With PET-OMat-S (machine-learned potential), we obtain for Ga2TeS in P4/mmm, no. 123 a heat of formation of -0.21 eV/atom.

With v2-sregTM, we obtain for AgMnS2 in P6_3/mmc, no. 194 a total magnetic moment per atom of 0.51 μB/atom.

Calculations on AgPd2Zn in P4/mmm, no. 123 (P4/mmm before relaxation) with r²SCAN yield a heat of formation of -0.39 eV/atom.

Calculations on Ti3C2N in Immm (at 6 GPa) with vdW-DF3-opt2 yield a density of states within about 0.2 eV of the Fermi energy of 0.261 states/eV per atom.

Calculations on Ti4Zr4CN in C2/m, no. 12 with GGA-PBEsol yield a frequency of the lowest Γ-point optical mode (negative values denote imaginary frequencies) of 31.31 cm^-1.

Calculations on Ba2PbZr3O9 in C2, no. 5 with GGA-PBEsol (remark: doubtful) yield a hole effective mass (harmonic mean over directions) of 1.425 m0.

With r²SCAN, we obtain for Cs3SbF6 in R3 (remark: doubtful) a hole effective mass (harmonic mean over directions) of 4.589 m0.

With SCAN, we obtain for Ti2Co4GeAl in P4/mmm, no. 123 (remark: doubtful: it includes the strain energy of another functional's geometry) a heat of formation of -0.55 eV/atom.

Calculations on AgPS in Pnma, no. 62 with WC yield an atomic volume of 20.2 Å³/atom.

Calculations on NbNi2Al8 in Immm, no. 71 (ε_biax = +3% in the (100) plane) with HSE yield a density of states within about 0.4 eV of the Fermi energy of 0.235 states/eV per atom, an elastic strain energy of 15.72 meV atom⁻¹ and an avg. in-plane stress (+ = tension) of 5.419 GPa.

Calculations on TaPt2Se4STe in Cm with SCAN yield a density of states within about 0.2 eV of the Fermi energy of 0.404 states/eV per atom.

With r²SCAN, we obtain for In2Se in Fmm2, no. 42 a density of states within about 0.2 eV of the Fermi energy of 0.255 states/eV per atom and an average Fermi velocity of 7.016 10⁵ m/s.

Calculations on BaPb2Sc4O9 in R-3m with r²SCAN yield a hole effective mass (harmonic mean over directions) of 1.673 m0.

With GGA-PBEsol, we obtain for LiNbO3-type ZnTiO3 an atomic volume of 10.2 Å³/atom.

With MACE-MPA-0 (machine-learned potential), we obtain for Pt4Ni3Ga in I4/mmm, no. 139 an elastic stiffness constant C44 of 95.75 GPa, a Hill-averaged Poisson ratio of 0.338, a polycrystalline longitudinal sound velocity of 4.433 km s⁻¹, a polycrystalline shear wave velocity of 2.191 km s⁻¹ and an elastic Debye temperature θD of 306.1 K.

Calculations on ReSTe in F-43m, no. 216 (ε = +3% along [110], all other strain components zero) with GGA-PBEsol yield an elastic strain energy of 7.615 meV atom⁻¹ and a uniaxial normal stress (compression negative) of 3.713 GPa.

Calculations on Cd5MnPt6 in Immm, no. 71 with GGA-PBEsol yield a total magnetic moment per atom of 0.37 μB/atom.

With MS-PBEl, we obtain for Al2GaP2As in I4mm, no. 107 (ε_biax = +1% in the (110) plane) a density of states within about 0.2 eV of the Fermi energy of 0.399 states/eV per atom, an elastic strain energy of 2.082 meV atom⁻¹ and an avg. in-plane stress (+ = tension) of 1.884 GPa.

With HSE, we obtain for LiHf2Cl6 in P-31m (at 2 GPa) an atomic volume of 20.8 Å³/atom.

With r²SCAN, we obtain for Cr3Rh13 in Amm2, no. 38 (remark: doubtful) a heat of formation of -0.07 eV/atom.

With SevenNet-l3i5 (machine-learned potential), we obtain for Y3Si2C2 in I4/mmm, no. 139 (lattice fixed to that of U3Si2C2) (remark: without LO-TO splitting) an ω_max(Γ) of 904 cm^-1.

Calculations on Fe2Pd3Pt2Ni in Amm2, no. 38 (ε = -4.5% along [010], all other strain components zero) with EAM (force field) yield an elastic strain energy of 29.39 meV atom⁻¹ and a uniaxial normal stress (compression negative) of -16.40 GPa.

Calculations on Sr2CoAsO6 in I4/m, no. 87 with LDA (remark: not the ground state; doubtful: it includes the strain energy of another functional's geometry) yield a heat of formation of -2.26 eV/atom.

With LDA, we obtain for MoSnO2 in P3m1, no. 156 a calculated energy band gap of 0.00 eV.